Cu-site Nb in delafossite YCuO2 (space group No. 166) (with 25% niobium) was studied in MS1, where its net spin moment of the cell equals 2 μB. Within BLYP, Sn-site Ga in a sheet of tin hafnium fluoride (Sn2HfF8) (1 of 8 replaced) is found to have a net spin moment of the cell of 1 μB and a largest spin moment on one atom of 0.653 μB.